When MnNiF6 (R-3) is calculated with DFT (r2SCAN), the lowest optical phonon frequency at Γ (imaginary shown as negative) is 142.7 cm^-1. We ran AM05 on Ba2AuCu (Fm-3m) and found that its lowest optical phonon frequency at Γ (imaginary shown as negative) is 51.64 cm^-1. When cubic Li3Tl (Fm-3m) (+1% equibiaxial strain in (111)) is calculated with PET-OMAD-S (machine-learned potential), the lowest optical phonon frequency at Γ (imaginary shown as negative) is 177.9 cm^-1. We ran PET-MAD-S 1.6+D3(BJ) (machine-learned potential) on rhombohedral NaICl6 (R-3) and found that its lowest optical phonon frequency at Γ (imaginary shown as negative) is 77.60 cm^-1. When orthorhombic B3AlP3As (Amm2) (at a pressure of 1.5 GPa) is calculated with GFN1-xTB (tight binding), the lowest optical phonon frequency at Γ (imaginary shown as negative) is -71.04 cm^-1. We ran SevenNet-0+D3(BJ) (machine-learned potential) on tetragonal K2CdGeS4 (I-4) and found that its lowest optical phonon frequency at Γ (imaginary shown as negative) is 52.68 cm^-1. We ran DFT (r2SCAN) on tetragonal BiTaO4 (I41/a) and found that its lowest optical phonon frequency at Γ (imaginary shown as negative) is 59.92 cm^-1, its direction-averaged optical dielectric constant is 5.460, its isotropically averaged refractive index n(λ → ∞) is 2.337 and its optical birefringence (extraordinary minus ordinary) is -0.096. When BaIrNiCu (R3m) (-0.8% biaxial strain in the (0001) plane) is calculated with DFT-PBEsol, the lowest optical phonon frequency at Γ (imaginary shown as negative) is 51.40 cm^-1. When tetragonal Nb5Ru (P4/mmm) (uniaxial strain ∥ [100]: -0.8%) is calculated with hybrid DFT (HSE06), the lowest optical phonon frequency at Γ (imaginary shown as negative) is 83.87 cm^-1. We ran PET-OMat-S (machine-learned potential) on rhombohedral Ba2NiGe (R3m) and found that its lowest optical phonon frequency at Γ (imaginary shown as negative) is 49.21 cm^-1. When trigonal Al6P4AsSb (P3m1) is calculated with PET-OMAD-S (machine-learned potential), the lowest optical phonon frequency at Γ (imaginary shown as negative) is 34.68 cm^-1, the orientation-averaged phonon thermal conductivity at 300 K is 19.04 W/(m·K), the lattice thermal conductivity perpendicular to the c axis at 300 K is 24.82 W/(m·K), the phonon thermal conductivity along the c-axis at 300 K is 7.480 W/(m·K) and the mean κ_lat of the monoisotopic crystal at T = 300 K is 19.10 W/(m·K). We ran DFT (r2SCAN) on orthorhombic Zr4CN (Cmmm) and found that its lowest optical phonon frequency at Γ (imaginary shown as negative) is 70.12 cm^-1.